Calculated properties

Q: What does DFT (r2SCAN) give for Mo substituting for Sc at the Σ5 (310)[001] symmetric tilt grain boundary in L1_2-Al3Sc (replacing the least crowded scandium atom, one solute atom for every 1.06 nm²) (remark: not checked against measurements)?
A: The segregation energy from a substitutional site in bulk Al3Sc (negative if bound) is 0.47 eV.